trigonal Ni$_{5}$Te$_{8}$ (P$\bar{3}$m1) / LAK / density of states within about 0.4 eV of the Fermi energy 0.558 states/eV per atom
monoclinic NbO$_{5}$Ta (Pm) / HSE06@PBE / calculated E$_{gap}$ 3.65 eV
orthorhombic Ge$_{2}$SiZr (Amm2) / PET-OMat-S (machine-learned potential) / mean atomic volume 21.0 Å^3/atom
CdZnSe2 (P3m1) / DFT (PBEsol) / lattice constant a 4.129 Å / lattice constant c 6.838 Å / calculated density 5.523 g/cm^3 / mean NN distance 2.493 Å / shortest center-to-vertex distance in the Se coordination polyhedron 2.440 Å / largest Se–ligand distance in the first coordination shell 2.627 Å
S$_{8}$Sn$_{3}$Zr, sheet / HSE06 hybrid DFT / E$_{vac}$ − E$_{CBM}$ 5.66 eV
ScAlO3 (R3c) / BLYP / calculated E$_{gap}$ 4.72 eV
cubic PtSiZn (F$\bar{4}$3m) / r2SCAN meta-GGA / mean atomic volume 16.3 Å^3/atom
Mn5Si3-type pentatantalum trisilicide / WC / density of states within about 0.4 eV of the Fermi energy 0.616 states/eV per atom